First-principles data

Task: estimate the r²SCAN ΔSCF on r²SCAN+rVV10 geometries result for a surface W atom (bonded to 10 W, and to Si of the adsorbate; level with the adsorbate-free surface's top heavy atom) beside the adsorbed product of the step SiH3* → SiH2* + H* (earlier: SiH4 dissociates at its bond to H) on adsorbate-free W (110) facet (coverage 0.88 per nm²) (remark: its lab check passed, but had no case like this; the product may have lower forms).
Answer: W 4f7/2 binding energy (referenced to the Fermi level, calibrated to one measured line) 31.23 eV, W 4f7/2 chemical shift referenced to the substrate's own W 4f7/2 line -0.16 eV, initial-state W 4f7/2 chemical shift referenced to the substrate signal 0.02 eV and ΔBE_final(W 4f7/2) vs. substrate peak -0.18 eV

Q: What does r²SCAN ΔSCF on r²SCAN+rVV10 geometries give for a W atom (in a molecule with no bond to the surface; bonded to 4 N) of intact adsorbed W(NtBu)2(NMe2)2 on hydroxylated α-Al2O3(0001), with 15.3 bridging OH per nm² (coverage 0.73 per nm²) (remark: its lab check passed, but had no case like this; its calibration, in a metal, may not carry over; less sure for a transition metal in a compound)?
A: The W 4f7/2 binding energy (referenced to the vacuum level of the adsorbate-free surface, calibrated to one measured line) is 37.55 eV.

Task: estimate the PBEsol ΔSCF on r²SCAN+rVV10 geometries result for a W atom (bonded to 4 N, and to O of the surface) of intact adsorbed W(NtBu)2(NMe2)2 on hydroxylated m-HfO2(-111) with terminal and bridging OH coverages of 2.3 and 2.3 nm⁻² (coverage 0.57 per nm²) (remark: its lab check passed, but had no case like this; its calibration, in a metal, may not carry over; at best metastable, as a reacted form is lower; less sure for a transition metal in a compound).
Answer: W 4f7/2 binding energy (referenced to the vacuum level of the adsorbate-free surface, calibrated to one measured line) 38.21 eV